a learned potential, on slabs that it relaxed and DFT didn't run on Hf3Si2 in P4/mbm finished: area-weighted surface energy of the Wulff shape (MLIP-relaxed slabs, no DFT relaxation) = 2.39 J/m2, area fraction of the dominant facet family in the Wulff shape (MLIP-relaxed slabs, no DFT relaxation) = 34.9 %, flatness of the Wulff construction from slabs optimized with a machine-learned interatomic potential and not with DFT = 1.01, equilibrium morphology elongation (slabs optimised with an ML potential, not with DFT) = 1, sphericity Ψ of the Wulff construction from slabs optimized with a machine-learned interatomic potential and not with DFT = 0.97
a learned potential, on slabs that it relaxed and DFT didn't run on Zr2O in P312 finished: area-weighted surface energy of the Wulff shape (MLIP-relaxed slabs, no DFT relaxation) = 2.02 J/m2, area fraction of the dominant facet family in the Wulff shape (MLIP-relaxed slabs, no DFT relaxation) = 36 %, flatness of the Wulff construction from slabs optimized with a machine-learned interatomic potential and not with DFT = 1.026, equilibrium morphology elongation (slabs optimised with an ML potential, not with DFT) = 1, sphericity Ψ of the Wulff construction from slabs optimized with a machine-learned interatomic potential and not with DFT = 0.95
a learned potential, on slabs that it relaxed and DFT didn't run on VPt8 in I4/mmm finished: area-weighted surface energy of the Wulff shape (MLIP-relaxed slabs, no DFT relaxation) = 2.44 J/m2, area fraction of the dominant facet family in the Wulff shape (MLIP-relaxed slabs, no DFT relaxation) = 55.5 %, flatness of the Wulff construction from slabs optimized with a machine-learned interatomic potential and not with DFT = 1, equilibrium morphology elongation (slabs optimised with an ML potential, not with DFT) = 1.08, sphericity Ψ of the Wulff construction from slabs optimized with a machine-learned interatomic potential and not with DFT = 0.94
a learned potential, on slabs that it relaxed and DFT didn't run on Ni3AlO6 in P21/m finished: area-weighted surface energy of the Wulff shape (MLIP-relaxed slabs, no DFT relaxation) = 1.167 J/m2, area fraction of the dominant facet family in the Wulff shape (MLIP-relaxed slabs, no DFT relaxation) = 48 %, flatness of the Wulff construction from slabs optimized with a machine-learned interatomic potential and not with DFT = 1.1, equilibrium morphology elongation (slabs optimised with an ML potential, not with DFT) = 1.09, sphericity Ψ of the Wulff construction from slabs optimized with a machine-learned interatomic potential and not with DFT = 0.88
a learned potential, on slabs that it relaxed and DFT didn't run on MgIrO4 in P21/c finished: area-weighted surface energy of the Wulff shape (MLIP-relaxed slabs, no DFT relaxation) = 1.265 J/m2, area fraction of the dominant facet family in the Wulff shape (MLIP-relaxed slabs, no DFT relaxation) = 53 %, flatness of the Wulff construction from slabs optimized with a machine-learned interatomic potential and not with DFT = 1.03, equilibrium morphology elongation (slabs optimised with an ML potential, not with DFT) = 1.43, sphericity Ψ of the Wulff construction from slabs optimized with a machine-learned interatomic potential and not with DFT = 0.90
a learned potential, on slabs that it relaxed and DFT didn't run on Ba2CuO4 in I4/mmm finished: area-weighted surface energy of the Wulff shape (MLIP-relaxed slabs, no DFT relaxation) = 0.708 J/m2, area fraction of the dominant facet family in the Wulff shape (MLIP-relaxed slabs, no DFT relaxation) = 36 %, flatness of the Wulff construction from slabs optimized with a machine-learned interatomic potential and not with DFT = 1.47, equilibrium morphology elongation (slabs optimised with an ML potential, not with DFT) = 1, sphericity Ψ of the Wulff construction from slabs optimized with a machine-learned interatomic potential and not with DFT = 0.90
a learned potential, on slabs that it relaxed and DFT didn't run on wurtzite TlAs finished: area-weighted surface energy of the Wulff shape (MLIP-relaxed slabs, no DFT relaxation) = 0.488 J/m2, area fraction of the dominant facet family in the Wulff shape (MLIP-relaxed slabs, no DFT relaxation) = 28 %, flatness of the Wulff construction from slabs optimized with a machine-learned interatomic potential and not with DFT = 1, equilibrium morphology elongation (slabs optimised with an ML potential, not with DFT) = 1.26, sphericity Ψ of the Wulff construction from slabs optimized with a machine-learned interatomic potential and not with DFT = 0.95
a learned potential, on slabs that it relaxed and DFT didn't run on MgB2O4 in C2/c finished: area-weighted surface energy of the Wulff shape (MLIP-relaxed slabs, no DFT relaxation) = 0.95 J/m2, area fraction of the dominant facet family in the Wulff shape (MLIP-relaxed slabs, no DFT relaxation) = 38 %, flatness of the Wulff construction from slabs optimized with a machine-learned interatomic potential and not with DFT = 1.296, equilibrium morphology elongation (slabs optimised with an ML potential, not with DFT) = 1.69, sphericity Ψ of the Wulff construction from slabs optimized with a machine-learned interatomic potential and not with DFT = 0.86
a learned potential, on slabs that it relaxed and DFT didn't run on CuTiO3 in P21/c finished: area-weighted surface energy of the Wulff shape (MLIP-relaxed slabs, no DFT relaxation) = 1.12 J/m2, area fraction of the dominant facet family in the Wulff shape (MLIP-relaxed slabs, no DFT relaxation) = 30 %, flatness of the Wulff construction from slabs optimized with a machine-learned interatomic potential and not with DFT = 1.017, equilibrium morphology elongation (slabs optimised with an ML potential, not with DFT) = 1.13, sphericity Ψ of the Wulff construction from slabs optimized with a machine-learned interatomic potential and not with DFT = 0.94
a learned potential, on slabs that it relaxed and DFT didn't run on Pb3CuGe5O14 in C2/c finished: area-weighted surface energy of the Wulff shape (MLIP-relaxed slabs, no DFT relaxation) = 0.94 J/m2, area fraction of the dominant facet family in the Wulff shape (MLIP-relaxed slabs, no DFT relaxation) = 35 %, flatness of the Wulff construction from slabs optimized with a machine-learned interatomic potential and not with DFT = 1.02, equilibrium morphology elongation (slabs optimised with an ML potential, not with DFT) = 1.15, sphericity Ψ of the Wulff construction from slabs optimized with a machine-learned interatomic potential and not with DFT = 0.92
a learned potential, on slabs that it relaxed and DFT didn't run on Ag3Hg2In3Te8 in P-4 finished: area-weighted surface energy of the Wulff shape (MLIP-relaxed slabs, no DFT relaxation) = 0.34 J/m2, area fraction of the dominant facet family in the Wulff shape (MLIP-relaxed slabs, no DFT relaxation) = 42 %, flatness of the Wulff construction from slabs optimized with a machine-learned interatomic potential and not with DFT = 1.474, equilibrium morphology elongation (slabs optimised with an ML potential, not with DFT) = 1, sphericity Ψ of the Wulff construction from slabs optimized with a machine-learned interatomic potential and not with DFT = 0.86
a learned potential, on slabs that it relaxed and DFT didn't run on T′-La2CuO4 in I4/mmm finished: area-weighted surface energy of the Wulff shape (MLIP-relaxed slabs, no DFT relaxation) = 1.17 J/m2, area fraction of the dominant facet family in the Wulff shape (MLIP-relaxed slabs, no DFT relaxation) = 51 %, flatness of the Wulff construction from slabs optimized with a machine-learned interatomic potential and not with DFT = 1.106, equilibrium morphology elongation (slabs optimised with an ML potential, not with DFT) = 1, sphericity Ψ of the Wulff construction from slabs optimized with a machine-learned interatomic potential and not with DFT = 0.93
a learned potential, on slabs that it relaxed and DFT didn't run on gamma-Sr2GeSe4 finished: area-weighted surface energy of the Wulff shape (MLIP-relaxed slabs, no DFT relaxation) = 0.52 J/m2, area fraction of the dominant facet family in the Wulff shape (MLIP-relaxed slabs, no DFT relaxation) = 42 %, flatness of the Wulff construction from slabs optimized with a machine-learned interatomic potential and not with DFT = 1, equilibrium morphology elongation (slabs optimised with an ML potential, not with DFT) = 1.19, sphericity Ψ of the Wulff construction from slabs optimized with a machine-learned interatomic potential and not with DFT = 0.91
a learned potential, on slabs that it relaxed and DFT didn't run on Ni5ZrO4(BO3)2 in Pnma finished: area-weighted surface energy of the Wulff shape (MLIP-relaxed slabs, no DFT relaxation) = 1.56 J/m2, area fraction of the dominant facet family in the Wulff shape (MLIP-relaxed slabs, no DFT relaxation) = 36 %, flatness of the Wulff construction from slabs optimized with a machine-learned interatomic potential and not with DFT = 1.28, equilibrium morphology elongation (slabs optimised with an ML potential, not with DFT) = 1.21, sphericity Ψ of the Wulff construction from slabs optimized with a machine-learned interatomic potential and not with DFT = 0.887
a learned potential, on slabs that it relaxed and DFT didn't run on In4SbSe3 in I4/mmm, face: (0 0 1) finished: area-weighted surface energy of the Wulff shape (MLIP-relaxed slabs, no DFT relaxation) = 0.44 J/m2, area fraction of the dominant facet family in the Wulff shape (MLIP-relaxed slabs, no DFT relaxation) = 59 %, flatness of the Wulff construction from slabs optimized with a machine-learned interatomic potential and not with DFT = 1, equilibrium morphology elongation (slabs optimised with an ML potential, not with DFT) = 1.01, sphericity Ψ of the Wulff construction from slabs optimized with a machine-learned interatomic potential and not with DFT = 0.93, A({001})/A_total in the Wulff construction (slabs relaxed by MLIP only, not DFT) = 10.8 %
a learned potential, on slabs that it relaxed and DFT didn't run on MnCo5Ga4 in P4/mmm finished: area-weighted surface energy of the Wulff shape (MLIP-relaxed slabs, no DFT relaxation) = 2.055 J/m2, area fraction of the dominant facet family in the Wulff shape (MLIP-relaxed slabs, no DFT relaxation) = 44 %, flatness of the Wulff construction from slabs optimized with a machine-learned interatomic potential and not with DFT = 1, equilibrium morphology elongation (slabs optimised with an ML potential, not with DFT) = 1.02, sphericity Ψ of the Wulff construction from slabs optimized with a machine-learned interatomic potential and not with DFT = 0.93
a learned potential, on slabs that it relaxed and DFT didn't run on Sr4In2N in I41/amd finished: area-weighted surface energy of the Wulff shape (MLIP-relaxed slabs, no DFT relaxation) = 0.71 J/m2, area fraction of the dominant facet family in the Wulff shape (MLIP-relaxed slabs, no DFT relaxation) = 28 %, flatness of the Wulff construction from slabs optimized with a machine-learned interatomic potential and not with DFT = 1, equilibrium morphology elongation (slabs optimised with an ML potential, not with DFT) = 1.12, sphericity Ψ of the Wulff construction from slabs optimized with a machine-learned interatomic potential and not with DFT = 0.95
a learned potential, on slabs that it relaxed and DFT didn't run on La6Rh3Pd in P21/m, face: (0 0 1) finished: area-weighted surface energy of the Wulff shape (MLIP-relaxed slabs, no DFT relaxation) = 0.94 J/m2, area fraction of the dominant facet family in the Wulff shape (MLIP-relaxed slabs, no DFT relaxation) = 22 %, flatness of the Wulff construction from slabs optimized with a machine-learned interatomic potential and not with DFT = 1.246, equilibrium morphology elongation (slabs optimised with an ML potential, not with DFT) = 1.1, sphericity Ψ of the Wulff construction from slabs optimized with a machine-learned interatomic potential and not with DFT = 0.94, A({001})/A_total in the Wulff construction (slabs relaxed by MLIP only, not DFT) = 3 %
a learned potential, on slabs that it relaxed and DFT didn't run on Sc5Hf5Si6 in Amm2 finished: area-weighted surface energy of the Wulff shape (MLIP-relaxed slabs, no DFT relaxation) = 2.01 J/m2, area fraction of the dominant facet family in the Wulff shape (MLIP-relaxed slabs, no DFT relaxation) = 20 %, flatness of the Wulff construction from slabs optimized with a machine-learned interatomic potential and not with DFT = 1.11, equilibrium morphology elongation (slabs optimised with an ML potential, not with DFT) = 1.02, sphericity Ψ of the Wulff construction from slabs optimized with a machine-learned interatomic potential and not with DFT = 0.97
a learned potential, on slabs that it relaxed and DFT didn't run on ScAuAl in P-62c finished: area-weighted surface energy of the Wulff shape (MLIP-relaxed slabs, no DFT relaxation) = 1.78 J/m2, area fraction of the dominant facet family in the Wulff shape (MLIP-relaxed slabs, no DFT relaxation) = 44 %, flatness of the Wulff construction from slabs optimized with a machine-learned interatomic potential and not with DFT = 1.132, equilibrium morphology elongation (slabs optimised with an ML potential, not with DFT) = 1, sphericity Ψ of the Wulff construction from slabs optimized with a machine-learned interatomic potential and not with DFT = 0.97
a learned potential, on slabs that it relaxed and DFT didn't run on BaZn(SeO3)2 in P21/c finished: area-weighted surface energy of the Wulff shape (MLIP-relaxed slabs, no DFT relaxation) = 0.39 J/m2, area fraction of the dominant facet family in the Wulff shape (MLIP-relaxed slabs, no DFT relaxation) = 51 %, flatness of the Wulff construction from slabs optimized with a machine-learned interatomic potential and not with DFT = 1.04, equilibrium morphology elongation (slabs optimised with an ML potential, not with DFT) = 1.7, sphericity Ψ of the Wulff construction from slabs optimized with a machine-learned interatomic potential and not with DFT = 0.846
a learned potential, on slabs that it relaxed and DFT didn't run on Zr6MnBi2 in P-62m finished: area-weighted surface energy of the Wulff shape (MLIP-relaxed slabs, no DFT relaxation) = 1.561 J/m2, area fraction of the dominant facet family in the Wulff shape (MLIP-relaxed slabs, no DFT relaxation) = 37 %, flatness of the Wulff construction from slabs optimized with a machine-learned interatomic potential and not with DFT = 1, equilibrium morphology elongation (slabs optimised with an ML potential, not with DFT) = 1.16, sphericity Ψ of the Wulff construction from slabs optimized with a machine-learned interatomic potential and not with DFT = 0.96
a learned potential, on slabs that it relaxed and DFT didn't run on Rb2PtAs2 in Cmcm finished: area-weighted surface energy of the Wulff shape (MLIP-relaxed slabs, no DFT relaxation) = 0.37 J/m2, area fraction of the dominant facet family in the Wulff shape (MLIP-relaxed slabs, no DFT relaxation) = 39 %, flatness of the Wulff construction from slabs optimized with a machine-learned interatomic potential and not with DFT = 1, equilibrium morphology elongation (slabs optimised with an ML potential, not with DFT) = 2.171, sphericity Ψ of the Wulff construction from slabs optimized with a machine-learned interatomic potential and not with DFT = 0.85
a learned potential, on slabs that it relaxed and DFT didn't run on Ba4CoNbO8 in Cmmm finished: area-weighted surface energy of the Wulff shape (MLIP-relaxed slabs, no DFT relaxation) = 0.82 J/m2, area fraction of the dominant facet family in the Wulff shape (MLIP-relaxed slabs, no DFT relaxation) = 39 %, flatness of the Wulff construction from slabs optimized with a machine-learned interatomic potential and not with DFT = 1.42, equilibrium morphology elongation (slabs optimised with an ML potential, not with DFT) = 1.086, sphericity Ψ of the Wulff construction from slabs optimized with a machine-learned interatomic potential and not with DFT = 0.89
a learned potential, on slabs that it relaxed and DFT didn't run on Mg2ZnTe3 in Cc finished: area-weighted surface energy of the Wulff shape (MLIP-relaxed slabs, no DFT relaxation) = 0.45 J/m2, area fraction of the dominant facet family in the Wulff shape (MLIP-relaxed slabs, no DFT relaxation) = 33 %, flatness of the Wulff construction from slabs optimized with a machine-learned interatomic potential and not with DFT = 1.03, equilibrium morphology elongation (slabs optimised with an ML potential, not with DFT) = 1.002, sphericity Ψ of the Wulff construction from slabs optimized with a machine-learned interatomic potential and not with DFT = 0.90
a learned potential, on slabs that it relaxed and DFT didn't run on RbBiO2 in C2/c finished: area-weighted surface energy of the Wulff shape (MLIP-relaxed slabs, no DFT relaxation) = 0.35 J/m2, area fraction of the dominant facet family in the Wulff shape (MLIP-relaxed slabs, no DFT relaxation) = 35 %, flatness of the Wulff construction from slabs optimized with a machine-learned interatomic potential and not with DFT = 1.33, equilibrium morphology elongation (slabs optimised with an ML potential, not with DFT) = 1.38, sphericity Ψ of the Wulff construction from slabs optimized with a machine-learned interatomic potential and not with DFT = 0.882
a learned potential, on slabs that it relaxed and DFT didn't run on Sc5Sn2Bi2 in Cmce finished: area-weighted surface energy of the Wulff shape (MLIP-relaxed slabs, no DFT relaxation) = 1.10 J/m2, area fraction of the dominant facet family in the Wulff shape (MLIP-relaxed slabs, no DFT relaxation) = 26 %, flatness of the Wulff construction from slabs optimized with a machine-learned interatomic potential and not with DFT = 1.215, equilibrium morphology elongation (slabs optimised with an ML potential, not with DFT) = 1.04, sphericity Ψ of the Wulff construction from slabs optimized with a machine-learned interatomic potential and not with DFT = 0.95
a learned potential, on slabs that it relaxed and DFT didn't run on FeVMoO7 in P-1 finished: area-weighted surface energy of the Wulff shape (MLIP-relaxed slabs, no DFT relaxation) = 0.48 J/m2, area fraction of the dominant facet family in the Wulff shape (MLIP-relaxed slabs, no DFT relaxation) = 40 %, flatness of the Wulff construction from slabs optimized with a machine-learned interatomic potential and not with DFT = 1.46, equilibrium morphology elongation (slabs optimised with an ML potential, not with DFT) = 1.27, sphericity Ψ of the Wulff construction from slabs optimized with a machine-learned interatomic potential and not with DFT = 0.85
a learned potential, on slabs that it relaxed and DFT didn't run on AsTe in Fm-3m finished: area-weighted surface energy of the Wulff shape (MLIP-relaxed slabs, no DFT relaxation) = 0.378 J/m2, area fraction of the dominant facet family in the Wulff shape (MLIP-relaxed slabs, no DFT relaxation) = 69 %, flatness of the Wulff construction from slabs optimized with a machine-learned interatomic potential and not with DFT = 1, equilibrium morphology elongation (slabs optimised with an ML potential, not with DFT) = 1, sphericity Ψ of the Wulff construction from slabs optimized with a machine-learned interatomic potential and not with DFT = 0.96
a learned potential, on slabs that it relaxed and DFT didn't run on HfTaC in Pnma finished: area-weighted surface energy of the Wulff shape (MLIP-relaxed slabs, no DFT relaxation) = 2.98 J/m2, area fraction of the dominant facet family in the Wulff shape (MLIP-relaxed slabs, no DFT relaxation) = 30 %, flatness of the Wulff construction from slabs optimized with a machine-learned interatomic potential and not with DFT = 1.061, equilibrium morphology elongation (slabs optimised with an ML potential, not with DFT) = 1.02, sphericity Ψ of the Wulff construction from slabs optimized with a machine-learned interatomic potential and not with DFT = 0.96
a learned potential, on slabs that it relaxed and DFT didn't run on Cu2CdGeTe4 in I-42m finished: area-weighted surface energy of the Wulff shape (MLIP-relaxed slabs, no DFT relaxation) = 0.50 J/m2, area fraction of the dominant facet family in the Wulff shape (MLIP-relaxed slabs, no DFT relaxation) = 37 %, flatness of the Wulff construction from slabs optimized with a machine-learned interatomic potential and not with DFT = 1.291, equilibrium morphology elongation (slabs optimised with an ML potential, not with DFT) = 1, sphericity Ψ of the Wulff construction from slabs optimized with a machine-learned interatomic potential and not with DFT = 0.95